Computed values

According to hybrid DFT (HSE06), near-interfacial F_i defect in an a-Al2O3/a-InGaZn4O7 stack (0.1 Å into the amorphous Al2O3 from interface 1, bonded to 1 Al + 1 Zn at charge +1, bonded to 2 Al at charge -1) (remark: one site in one model; the glass itself may hold the carrier; includes a wider rearrangement of the stack; involves a charge at which the stack's own anions bond to each other; the defect moves or rebonds away from this site; not converged with the cell's size; this method missed its lab check; includes rebonding) has a ΔQ (+1/-1) of 12.5 amu^½ Å. At the DFT (r2SCAN) level, the Va_O–Ti_Ga center in beta-Ga2O3 (C2/m) (on the Ga site with 6 O neighbours at a mean 2.00 Å and the O site with 3 Ga neighbours at a mean 1.87 Å, net spin 0 μB at charge +1 and 1 μB at charge 0) (remark: the pair isn't bound at some charges) shows a ΔQ (+1/0) of 2.44 amu^½ Å and a largest single-atom relaxation between charge states +1 and 0 of 0.20 Å. At the DFT (r2SCAN) level, the Al_Hf–Al_Hf center in monoclinic HfO2 (net spin 1 μB at charge +1 and 0 μB at charge 0) (remark: the same atoms are lower as another defect) shows a ΔQ (+1/0) of 3.01 amu^½ Å and a largest single-atom relaxation between charge states +1 and 0 of 0.11 Å. At the hybrid DFT (HSE06) level, N on O's site near the interface of amorphous Al2O3 on amorphous InGaZnO4 (0.4 Å into the amorphous Al2O3 from interface 2, at a site bonded to 2 Al + 2 In) (remark: one site in one model; a metastable level; includes a wider rearrangement of the stack; this method missed its lab check; includes rebonding) shows a ΔQ (+1/0) of 21.7 amu^½ Å. At the HSE06+D3(BJ) level, an O vacancy near the interface of amorphous Al2O3 on monolayer MoS2 (5.3 Å into the amorphous Al2O3 from interface 2, at a site bonded to 3 Al) (remark: one site in one model; one charge is only metastable; a nearby site is lower; a lower state of another sort isn't counted; not converged with the cell's size; a lower structure may be missing; this method missed its lab check; includes rebonding) shows a ΔQ (+2/0) of 11.0 amu^½ Å. According to hybrid DFT (HSE06), O vacancy near the amorphous HfO2/amorphous Al2O3 interface (4.1 Å into the amorphous Al2O3 from interface 1, at a site bonded to 3 Al) (remark: one site in one model; a nearby site is lower; a lower state of another sort isn't counted; a lower structure may be missing; this method missed its lab check; includes rebonding) has a ΔQ (+2/0) of 19.9 amu^½ Å. At the hybrid DFT (HSE06) level, near-interfacial O_i defect in an a-HfO2/a-In2O3 stack (1.0 Å into the amorphous In2O3 from interface 1, bonded to 1 Hf + 2 In at charge +2, bonded to 2 Hf + 2 In at charge -2) (remark: one site in one model; the glass itself may hold the carrier; the defect moves or rebonds away from this site; not converged with the cell's size; this method missed its lab check; includes rebonding) shows a ΔQ (+2/0) of 12.7 amu^½ Å. According to DFT (r2SCAN), Sn on La's site in hexagonal La2O3 (P-3m1) (net spin 1 μB at charge 0 and 0 μB at charge -1) (remark: one charge is never the lowest (negative U)) has a ΔQ (0/-1) of 2.66 amu^½ Å and a largest single-atom relaxation between charge states 0 and -1 of 0.17 Å. At the HISS level, the Va_O–S_O center in wurtzite ZnO (P63mc) (net spin 1 μB at charge +1 and 0 μB at charge 0) (remark: one charge is never the lowest (negative U)) shows a ΔQ (+1/0) of 5.29 amu^½ Å and a largest single-atom relaxation between charge states +1 and 0 of 0.33 Å. According to DD-r2SCAN, the Co_i–Zn_Si center in c-Si (net spin 1 μB at charge 0 and 2 μB at charge -1) (remark: the spin is unsure) has a ΔQ (0/-1) of 1.46 amu^½ Å and a largest single-atom relaxation between charge states 0 and -1 of 0.10 Å. According to DD-r2SCAN, the Va_Ga–Fe_Ga center in hexagonal GaN (net spin 5 μB at charge -1 and 6 μB at charge -2) (remark: may be a broken-symmetry spin state; the spin is unsure) has a ΔQ (-1/-2) of 1.30 amu^½ Å and a largest single-atom relaxation between charge states -1 and -2 of 0.09 Å. According to hybrid DFT (HSE06), the H_i–Sc_Al center in 2H-AlN (net spin 1 μB at charge 0 and 0 μB at charge -1) (remark: one charge is never the lowest (negative U)) has a ΔQ (0/-1) of 1.43 amu^½ Å and a largest single-atom relaxation between charge states 0 and -1 of 0.27 Å. At the hybrid DFT (HSE06) level, the Va_Si–Ge_Si center in 4H-SiC (on the hexagonal site of Si and the hexagonal site of Si, net spin 2 μB at charge 0 and 3 μB at charge -1, in a metastable form at charge 0) (remark: the same atoms are lower as another defect; may be a broken-symmetry spin state; the pair isn't bound at some charges) shows a ΔQ (0/-1) of 0.67 amu^½ Å and a largest single-atom relaxation between charge states 0 and -1 of 0.06 Å. According to hybrid DFT (HSE06), the W_In–Sn_In center in InGaZnO4 (P2/m) (with its cations ordered, on the In site with 6 O neighbours at a mean 2.19 Å and the In site with 6 O neighbours at a mean 2.19 Å, net spin 1 μB at charge +3 and 2 μB at charge +2, in a metastable form at charge +3) (remark: the pair isn't bound at some charges) has a ΔQ (+3/+2) of 2.27 amu^½ Å and a largest single-atom relaxation between charge states +3 and +2 of 0.15 Å. According to HISS, the Va_Al defect in θ-Al2O3 (on the Al site with 4 O neighbours at a mean 1.77 Å, net spin 2 μB at charge -1 and 1 μB at charge -2, in a metastable form at charge -1) has a ΔQ (-1/-2) of 1.62 amu^½ Å and a largest single-atom relaxation between charge states -1 and -2 of 0.14 Å. According to hybrid DFT (HSE06), Cu on Ti's site in anatase TiO2 (I41/amd) (net spin 2 μB at charge -1 and 1 μB at charge -2) has a ΔQ (-1/-2) of 2.33 amu^½ Å and a largest single-atom relaxation between charge states -1 and -2 of 0.30 Å.